1. ReTe₂Cl₁₂ [P1̄], +1.2% uniaxial deformation along [001]: r2SCAN+rVV10 longest distance from Re to its first shell of neighbours 2.362 Å, mean transverse strain -0.263 %